First-principles data

compound; system; theory; remark; result
the reaction CHCHCHCC* → CHCHCC* + CH* on Al-terminated Ni2Al3(10-11); -; harmonic transition-state theory on r2SCAN+rVV10//rev-vdW-DF2; the same calculation in rev-vdW-DF2 missed its lab check on barriers; "log10 of the forward rate constant in s⁻¹ (200 °C) -2.5; log10 of the forward rate constant in s⁻¹ (300 °C) 0.3; log10 of the forward rate constant in s⁻¹ (400 °C) 2.2; log10 of the backward rate constant in s⁻¹ (300 °C, per site at unit coverages) -6.7"
the reaction MoO2(acac)2* + H* → MoO2(acac)* + Hacac* on Mo(110) precovered with 4.6 H per nm²; 1.75 nm² cell, Hacac: acetylacetone (enol), acac: acetylacetonate; harmonic transition-state theory on RPBE//rev-vdW-DF2; "an adsorbed state may be short-lived; the barrier may be too high, as the path starts above the reactants' lowest state; the barrier may be too low, as DFT didn't follow the whole path; a lower path may have been missed; only an estimate, as no saddle converged; may be too fast, as any rise to the separated fragments isn't counted"; "log10 of the forward rate constant in s⁻¹ (200 °C, per site at unit coverages) -8.5; log10 of the forward rate constant in s⁻¹ (300 °C, per site at unit coverages) -4.5; log10 of the forward rate constant in s⁻¹ (400 °C, per site at unit coverages) -1.7"